CHCCH on Mo(110) was studied in rev-vdW-DF2, where its shortest adsorbate-to-substrate C–Mo bond distance equals 2.12 Å, its d_C–H of the adsorbed species equals 1.10 Å and its maximum C-C bond length within the adsorbate equals 1.46 Å.